Computed values

Within PBEsol on HSE06 geometries, Sr replacing Zr in baddeleyite (ZrO₂) (charge -1, spin 1/2, about C1 symmetry, nucleus: Zr with 7 O at 2.03 to 2.32 Å, 3.92 Å from the atom with the most spin) (remark: this charge is never the stable one; the isotropic part is numerically unsure by about 3 MHz; the isotropic part lacks core polarization) is found to have an isotropic ⁹¹Zr hyperfine coupling a of -4.64 MHz.